Crystal  System  Method  Remark  Result
underdense amorphous InGaZnO4 of density 5.24 g/cm³  O atom (bonded to 2 In and 1 Ga; 3.00 Å from the defect) at an O vacancy (charge +2; the missing O was bonded to 1 In and 2 Ga; nearest metals Ga at 1.9 Å, Ga at 2.2 Å, In at 2.7 Å, Ga at 3.2 Å and Zn at 3.5 Å)  LAK on r2SCAN geometries  such values missed their lab check; a learned potential made the glass  ¹⁷O QCC (C_Q) 5.09 MHz
In-Ga-Zn oxide (amorphous, 5:1:6 metal atomic ratio)  O atom (bonded to 2 In, 1 Ga and 1 Zn; to 1 In, 1 Ga and 1 Zn without the defect; 3.65 Å from the defect) at an O vacancy holding one H (charge -1; as H on metal; the missing O was bonded to 1 In, 1 Ga and 1 Zn; nearest metals Ga at 1.6 Å, In at 2.2 Å, Zn at 2.9 Å, In at 3.3 Å and In at 3.5 Å)  r²SCAN  such values missed their lab check; a learned potential made the glass; it may ionize in a larger cell; metals trap two of the electrons, and in HSE06 such forms are almost never as stable as charge +1  ¹⁷O QCC (C_Q) 3.83 MHz; EFG asymmetry parameter η 0.64